According to PBEsol, MnAu5 (space group Pmmn, orthorhombic) (+1.2% biaxial strain parallel to (100)) has a calculated bandgap energy of 0.00 eV.
According to HSE12s, Mn2CoNi4 (space group Imm2, orthorhombic) has a calculated bandgap energy of 0.00 eV.